Calculated properties

Hf10Ta2Be4HgSi8Te4 (space group Cmmm) / r2SCAN+rVV10 / bulk modulus B_0: 52 GPa
N6 O2 Si9 (space group No. 4) / r2SCAN / bulk modulus B_0: 141 GPa
B7 Ir3 N7 Na2 Pt3 Te12 Tl1 (space group No. 143) / r2SCAN+rVV10 / bulk modulus B_0: 52 GPa
As1 S1 Y1 (space group No. 62) / r2SCAN / bulk modulus B_0: 88 GPa
half-Heusler ZrPdBi / r2SCAN / bulk modulus B_0: 109 GPa
CaTb6PtI12 (space group R-3) / r2SCAN+rVV10 / bulk modulus B_0: 22 GPa
Ca5EuMn2N6 (space group Pm) / r2SCAN / bulk modulus B_0: 86 GPa
Sn1 Sr1 (space group No. 63) / r2SCAN / bulk modulus B_0: 36 GPa